Calculated properties

## WCo (Pmma), -0.75% biaxial strain in the (001) plane
HSE results
electronic DOS in a window of about ±0.2 eV centered on the Fermi energy: 0.622 states/eV per atom
average band velocity magnitude at E$_{F}$: 5.127 10⁵ m/s
energy relative to the unstrained structure: 2.729 meV/atom
average in-plane normal stress (+ tensile, − compressive): -4.898 GPa

## 211 MAX phase V$_{2}$AlC, uniaxially strained by -3% along [11-20]
r²SCAN results
electronic DOS in a window of about ±0.2 eV centered on the Fermi energy: 0.519 states/eV per atom
energy relative to the unstrained structure: 11.09 meV/atom
tension-positive uniaxial stress: -10.03 GPa

## Nb$_{3}$Mo$_{2}$ (I4/mmm)
HSE12+SOC results
electronic DOS in a window of about ±0.2 eV centered on the Fermi energy: 0.581 states/eV per atom

## La3BiAs2 (Immm)
LDA results
electronic DOS in a window of about ±0.2 eV centered on the Fermi energy: 0.142 states/eV per atom

## Al2NP (P-4m2), -2.4% uniaxial strain along [100], other dimensions held
HSE results
remark: doubtful: the average over energy may be far from the value at the Fermi level itself, and can even change the other way
electronic DOS in a window of about ±0.2 eV centered on the Fermi energy: 0.054 states/eV per atom

## YZn$_{2}$Ge (P4/mmm), ε$_{biax}$ = +2.4% in the (001) plane
AM05 results
electronic DOS in a window of about ±0.2 eV centered on the Fermi energy: 0.295 states/eV per atom
average band velocity magnitude at E$_{F}$: 8.829 10⁵ m/s
energy relative to the unstrained structure: 11.97 meV/atom
average in-plane normal stress (+ tensile, − compressive): 4.170 GPa

## Sc$_{2}$CoPd (P4/mmm)
optB88-vdW results
electronic DOS in a window of about ±0.2 eV centered on the Fermi energy: 0.564 states/eV per atom
average band velocity magnitude at E$_{F}$: 5.037 10⁵ m/s
near-E$_{F}$ spin polarization: 7.56 %
maximum local spin moment: 0.698 μB

## Tl$_{2}$PBi (I-42d), cell parameters taken from In$_{2}$PBi
r²SCAN results
electronic DOS in a window of about ±0.2 eV centered on the Fermi energy: 0.062 states/eV per atom

## HfRu$_{3}$B (Pm-3m)
LDA results
electronic DOS in a window of about ±0.2 eV centered on the Fermi energy: 0.550 states/eV per atom

## TiNiCuAl (F-43m), at 4 GPa
r²SCAN results
electronic DOS in a window of about ±0.2 eV centered on the Fermi energy: 0.469 states/eV per atom
average band velocity magnitude at E$_{F}$: 3.328 10⁵ m/s

## WGe$_{2}$ (I4/mmm), ε$_{biax}$ = +2% in the (001) plane
LDA results
electronic DOS in a window of about ±0.2 eV centered on the Fermi energy: 0.258 states/eV per atom
average band velocity magnitude at E$_{F}$: 4.304 10⁵ m/s
energy relative to the unstrained structure: 15.28 meV/atom
average in-plane normal stress (+ tensile, − compressive): 8.267 GPa

## HfIrCuAl (F-43m)
MS0 results
electronic DOS in a window of about ±0.2 eV centered on the Fermi energy: 0.564 states/eV per atom
average band velocity magnitude at E$_{F}$: 4.405 10⁵ m/s